Computed values

With PBEsol on HSE06 geometries, we obtain for the La-F pair (La$_{\mathrm{Hf}}$–F$_{\mathrm{O}}$) in baddeleyite-type hafnium oxide (charge state -1, total spin 1/2, O site with CN = 3 (avg. O–Hf 2.08 Å), point group ≈ C1) (remark: this charge is never the stable one) a net spin on all the F atoms of 0.01 electrons, a net spin on all the Hf atoms of 0.63 electrons, a net spin on all the La atoms of 0.00 electrons and a net spin on all the O atoms of 0.36 electrons.
Calculations on an O atom (bonded to 4 In; 2.66 Å from the defect) (the lower in coupling of 2 such) at an O vacancy with one H 3.1 Å away (charge -1; as H on metal; the missing O was bonded to 4 In; the metals nearest to the vacant site are In at 1.7 Å, In at 1.9 Å, In at 2.2 Å, In at 3.1 Å and In at 3.7 Å) in amorphous In-Ga-Zn oxide (In:Ga:Zn = 10:1:1) with LAK on r2SCAN geometries (remark: such values missed their lab check; a learned potential made the glass; it may ionize in a larger cell; metals trap two of the electrons, and in HSE06 such forms are almost never as stable as charge +1; the sign means little, as η is near 1) yield a quadrupole coupling C_Q of ¹⁷O of 1.78 MHz.
Calculations on wurtzite Zn$_{0.67}$Mg$_{0.33}$O(0001) sandwiched between short-circuited Mo-terminated MoN(0001) electrodes (8 cation planes thick, ordered alloy with zigzag chains of the rarer cation, NiAs-type MoN strained to fit the film, single domain) with PBEsol on r2SCAN+rVV10 geometries (remark: the same calculation in r2SCAN+rVV10 missed its lab check; an interface reacted; carriers spilled into the film in r2SCAN+rVV10, so barriers and fields reflect a pinned band edge, not the interface; includes any change in the interface's bonding) yield a change in the electron barrier on polarization switching (pointing away from the electrode minus toward it) of 0.38 eV.
Calculations on the reaction SiH3CH3* → CH3* + SiH3* on Si-terminated PtSi(011) (axes b < a < c) precovered with 3.8 CH3 per nm² (1.58 nm² cell) with rev-vdW-DF2 (remark: this method missed its lab check on clean surfaces' barriers) yield an activation barrier from the adsorbed reactant of 1.30 eV, a reverse activation barrier from the separately adsorbed products of 2.55 eV and an energy of the transition state relative to the gas-phase reactant of 0.98 eV.